Q: What does rev-vdW-DF2 give for the reaction SiN(C(CH3)(NCH(CH3)2))(CH(CH3)2)* → iPr-amd* + Si* on Si-terminated NiSi2(111) (iPr-amd: N,N'-diisopropylacetamidinate) (remark: not checked against measurements)?
A: The reaction energy (each species adsorbed separately) is -0.28 eV.

Q: What does RPBE//rev-vdW-DF2 give for the decomposition Al(CH₃)Cl₂* → Al(CH₃)Cl* + Cl* over Al-terminated γ-TiAl(110)?
A: The activation barrier from the adsorbed reactant is 0.24 eV and the energy of the transition state relative to the gas-phase reactant is -0.72 eV.

Q: What does r²SCAN give for the Va_O-Y_Hf complex in HfZrO₄ (No. 7) (ferroelectric orthorhombic phase with alternating (001) planes of Hf and Zr, q = +1, at the O site neighboring 2 Hf at 2.04–2.13 Å and 1 Zr at 2.17 Å) (remark: such values missed their lab check)?
A: The initial-state O 1s binding-energy shift from the perfect crystal (one atom 3.0 Å from the defect's centre) is 0.27 eV, the initial-state O 1s binding-energy shift from the perfect crystal (one atom 3.1 Å from the defect's centre) is 0.18 eV, the initial-state O 1s binding-energy shift from the perfect crystal (one atom 3.2 Å from the defect's centre) is 0.55 eV, the initial-state O 1s binding-energy shift from the perfect crystal (one atom 3.3 Å from the defect's centre) is 0.06 eV, the initial-state O 1s binding-energy shift from the perfect crystal (one atom 3.4 Å from the defect's centre) is 0.21 eV and the initial-state O 1s binding-energy shift from the perfect crystal (one atom 3.5 Å from the defect's centre) is 0.14 eV.

Task: estimate the optB86b-vdW on r2SCAN geometries result for copper diffusion by exchange with a vacancy in Mo₂N (No. 141) (replacing molybdenum, with a molybdenum-site vacancy as its partner) (remark: not checked against measurements; the host's order may not be its lowest; the perfect host can distort, which makes this less sure; activation energies built on it missed their lab check).
Answer: migration barrier (in all three dimensions) 2.74 eV and top of the highest hop in which the guest moves (above the lowest guest-vacancy pair) 0.05 eV

Q: What does r2SCAN+rVV10 give for a surface O atom (bonded to Si, and to Hf of the adsorbate; 0.3 Å below the adsorbate-free surface's top heavy atom) beside the adsorbed product of the step O-H* + HfCl4 → O-HfCl3* + HCl on α-quartz SiO2(0001) with 9.7 geminal silanols per nm² (coverage 0.70 per nm²) (remark: the product may have lower forms)?
A: The bond length O-Si is 1.61 Å and the bond length O-Hf (to the adsorbate) is 1.92 Å.

Task: estimate the HSE06-D3(BJ)//r2SCAN+rVV10 result for the reaction ZnH2* → Zn vacancy + ZnH2(g) at a top Zn atom (originally bonded to 5 F) on (110) surface of ZnF₂ (in-plane supercell area: 1.65 nm2) (remark: not checked against measurements; a state may be metastable).
Answer: desorption energy of the etch product 1.98 eV

Task: estimate the r2SCAN+rVV10 result for one Pd atom on free-standing monolayer h-BN with a Stone-Wales defect (where it lands from above, in a periodic sheet of 72 atoms) (remark: the atom heals the defect).
Answer: highest filled level relative to the vacuum (on the atom's side) -4.76 eV and lowest empty level relative to the vacuum (on the atom's side) -2.57 eV

Task: estimate the B2GP-PLYP-D3(BJ)//ωB97X-D3(BJ) result for gaseous Ge(OAc)2 (name: bis(acetato)germanium) (remark: not checked against measurements).
Answer: vertical ionization energy 9.36 eV, adiabatic ionization energy 8.64 eV, adiabatic electron affinity (the anion is rearranged) 0.70 eV and anion vertical detachment energy (the anion is rearranged) 1.84 eV

Task: estimate the r²SCAN result for R3m InGaZnO₄ with 25% of the Ga atoms replaced by Hf (3.1×10²¹ cm⁻³) (Ga/Zn layer-ordered crystal, periodic neutral dopants, pristine r2SCAN cell, no SOC) (remark: the same calculation in HSE06 missed its lab check).
Answer: rise of the absorption edge (undoped host with as many electrons in rigid bands) 1.984 eV, optical effective mass (undoped host with as many electrons in rigid bands) 0.659 m_e and unscreened plasma energy (undoped host with as many electrons in rigid bands) 2.53 eV

Q: What does LDA + Landauer transport give for Mn solute at the fcc Rh Σ3 (111)[11̄0] STGB (coherent twin) (substitutional at Rh site, 1.33 solute atoms/nm²) (remark: the same calculation in r2SCAN missed its lab check on pure metals' clean boundaries; what a magnetic solute adds depends strongly on the functional; may not be converged)?
A: The specific resistance of one spin channel alone (spin up) is 0.180 fΩ m² and the specific resistance of one spin channel alone (spin down) is 0.282 fΩ m².

Task: estimate the r2SCAN on r2SCAN+rVV10 geometries result for reacted ClF3 (split into Cl (on W) and 3 × F (on W)) on pristine tungsten (110) substrate (surface coverage 0.88 nm⁻²) (remark: other products may be lower).
Answer: work function with the adsorbate 4.76 eV

Q: What does HSE06 on r2SCAN geometries give for an In atom (bonded to 5 O at 2.03 to 2.16 Å) in amorphous In-Ga oxide (In:Ga = 2:1) (defect-free, quenched sample 2) (remark: such values missed their lab check, which had only other elements; a learned potential made the glass)?
A: The quadrupole coupling C_Q of ¹¹⁵In is 300 MHz.

Task: estimate the PBE0-D3(BJ)/SMD//B3LYP-D4 with no outer waters and a literature proton hydration energy result for the ionization of neutral CoF₂(H₂O)₄ in water yielding the CoF₂(OH)(H₂O)⁻ anion, H⁺ and 2 H₂O (remark: the same calculation in ωB97M-V/SMD missed its lab check; the method's mean absolute error on like measurements is 4.1 log units).
Answer: pKa at 25 °C 9.4

Q: What does HSE06-D3(BJ)//r2SCAN+rVV10 with a ωB97M-V cluster correction give for the etch step (*Ge)(*GeH)2GeH + HF(g) + H2O(g) → (*Ge)(*GeH)2GeF + H2(g) + H2O(g) (HF replacing H, with H2O as the proton's relay) on H-terminated Ge(110) (one H per surface Ge atom) (lateral cell size: 1.36 nm²) (remark: r2SCAN+rVV10 missed its lab check on barriers)?
A: The activation barrier (from the adsorbed state) is 1.83 eV, the transition-state energy (relative to the separated reactants) is 1.21 eV and the reverse barrier (from the adsorbed products) is 1.86 eV.

Q: What does r2SCAN on r2SCAN+rVV10 geometries give for a surface Ir atom (bonded to 9 Ir, and to Si of the adsorbate; 1.2 Å below the adsorbate-free surface's top heavy atom) beside reacted SiH2I2 (split into HISi (on Ir and O), OH (with O from the slab, with no bond to the surface) and I (on Ir)) on Ir(111), with a quarter layer of O in fcc hollows (2×2) (coverage 0.98 per nm²) (remark: other products may be lower)?
A: The Bader charge of Ir (ground state) is -0.60 e and the Bader charge of Ir (with the core hole, counting its charge) is -0.72 e.

Q: What does GGA-PBEsol give for vacancy-assisted diffusion of substitutional phosphorus on silicon sites in C54-TiSi₂ (path: the lowest for long-range travel along one line) (remark: a rival form or path lies close; not checked against measurements)?
A: The migration volume (positive if pressure raises the barrier) is 1.6 Å³, the slope of the migration barrier with tensile biaxial strain in the (001) plane is -24 meV/% and the slope of the migration barrier with tensile strain under uniaxial stress along [100] is -35 meV/%.

Q: What does ωB97M-V//ωB97X-D3(BJ) give for gaseous TeH(iPr) (name: hydrido(isopropyl)tellurium) (remark: not checked against measurements; spin-contaminated)?
A: The anion vertical detachment energy (the anion is in loosely held pieces) is 2.12 eV.

Task: estimate the r²SCAN result for CaAuBi (No. 186) (remark: without dispersion, so weakly bound layers or chains may lie too far apart).
Answer: lattice constant a 4.806 Å and lattice constant c 7.858 Å

Task: estimate the RPBE result for Mo self-diffusion along the Σ11 (332)[1-10] symmetric tilt grain boundary in bcc Mo (remark: the same calculation in r2SCAN missed its lab check).
Answer: formation energy of the Mo vacancy 1.72 eV and formation energy of the Mo self-interstitial 2.17 eV

Task: estimate the ωB97M-V//ωB97X-D3(BJ) result for gaseous C3F8 (name: octafluoropropane) (remark: not checked against measurements; the ion is at best metastable).
Answer: adiabatic electron affinity (the anion is much stretched) -0.12 eV and anion vertical detachment energy (the anion is much stretched) 3.10 eV

Task: estimate the HSE06 on r2SCAN+rVV10 geometries result for Hf₀.₅Zr₀.₅O₂, non-polar orthorhombic phase (Pbcn), W on 6.25% and compensating vacancies on 3.12% of cation sites (fully relaxed, single Zr₁₅Hf₁₄W₂O₆₄ SQS) (remark: not checked against measurements).
Answer: energy relative to the polar Pca21 phase 18.8 meV per formula unit

Task: estimate the r2SCAN+rVV10 result for the reaction Sc (adatom) + Ga (top layer) → Sc (top layer) + Ga (adatom) (incorporation of an adatom) on bare GaN(101̄0) (1.32 nm² simulation cell).
Answer: Bader charge of the Sc atom (as an adatom) 1.46 e and Bader charge of the Sc atom (in the top layer) 1.89 e

Task: estimate the r2SCAN+rVV10//rev-vdW-DF2 result for SiI2 adsorbed on Si-terminated ZrSi2(021) (axes c < a < b) (remark: the same calculation in rev-vdW-DF2 missed its lab check on binding energies).
Answer: harmonic free energy of adsorption at 10 Pa (200 °C) -1.45 eV, harmonic free energy of adsorption at 10 Pa (300 °C) -1.19 eV and harmonic free energy of adsorption at 10 Pa (400 °C) -0.92 eV

Task: estimate the a collision-limit estimate on ωB97M(2)//PBE0-D3(BJ) result for the gas-phase reaction GaMe2(iPr-amd) → GaMe2 + iPr-amd (iPr-amd: N,N'-diisopropylacetamidinato) (remark: not checked against measurements).
Answer: log10 of an upper bound on the high-pressure rate constant in s⁻¹ (200 °C) -26.7, log10 of an upper bound on the high-pressure rate constant in s⁻¹ (300 °C) -18.5 and log10 of an upper bound on the high-pressure rate constant in s⁻¹ (400 °C) -12.7

Task: estimate the r2SCAN+rVV10//rev-vdW-DF2 result for the reaction Al(CH3)3F* → Al(CH3)3* + F* on Al-terminated RuAl(100) precovered with 16.7 F per nm² (periodic surface cell of 1.07 square nanometres) (remark: this method puts whole depositions too far uphill; the surface itself rearranges; an adsorbed state may be short-lived; the search may have missed a lower arrangement of the layer).
Answer: reaction energy (each species adsorbed separately) -0.01 eV

Q: What does r²SCAN give for substitutional Al on the W site in amorphous WN (mean across local environments, one per site) (remark: not checked against measurements; a learned potential made the glass; only 2 sites gave a value; sites were chosen for an easy hop of the host's atom)?
A: The barrier to hop into a neighbouring W vacancy is 0.38 eV.

Task: estimate the r²SCAN result for the intrinsic stacking fault on (111) in Cu (Fm-3m) (in a short supercell) (remark: this method missed its lab check on alloys).
Answer: fault energy 48.1 mJ/m²

Q: What does ωB97M-V//ωB97X-D3(BJ) give for the gas-phase dissociative electron attachment e⁻ + SbFBr2 → SbBr2⁻ + F (remark: not checked against measurements; a ground state's spin is unsure)?
A: The thermochemical threshold energy at 0 K is 2.55 eV.

Task: estimate the r²SCAN result for a N3≡Si• dangling bond near the Si₃N₄/GaN polar-face interfaces (5.1 Å into the amorphous Si3N4 from interface 2, the N face, (000-1), of GaN against Si3N4, total charge 0, reaction: among the atoms of Si-H + NH3, a step that breaks Si-H, Si-H and N-H and forms Si-H, Si-H and H-N) (remark: one path at one site in one model; not checked against measurements).
Answer: energy of the initial state relative to the neutral passivated site alone and NH3 in the gas 0.55 eV and energy of the final state relative to the neutral passivated site alone and NH3 in the gas 0.55 eV

Q: What does PBEsol + Boltzmann transport with electron-phonon scattering give for ε-HfH2 (I4/mmm) (remark: the same calculation in r2SCAN missed its lab check on Hall coefficients for a constant mean free path)?
A: The ordinary weak-field Hall coefficient at 295 K (negative if electron-like) (field along a) is -5.61 ×10⁻¹⁰ m³/C, the ordinary weak-field Hall coefficient at 295 K (negative if electron-like) (field along c) is -11.8 ×10⁻¹⁰ m³/C, the ordinary weak-field Hall coefficient at 295 K (negative if electron-like) (averaged over directions) is -7.68 ×10⁻¹⁰ m³/C and the phonon-limited Hall mobility at 295 K (from the means over directions) is 66 cm²/(V s).

Q: What does PBE0-D3(BJ)//ωB97X-D3(BJ) give for the homogeneous gas-phase protolytic reaction between Zn(C₂H₅)₂ and CH₃OH producing Zn(C₂H₅)(CH₃O) and C₂H₆?
A: The reaction enthalpy at 298 K is -68.5 kJ/mol.

Task: estimate the r2SCAN-D4//ωB97X-D3(BJ) result for dissociative electron capture by gaseous GaCl₂(AsH₃) to give GaCl(AsH₃) + Cl⁻ (remark: not checked against measurements).
Answer: thermochemical threshold energy at 0 K -1.06 eV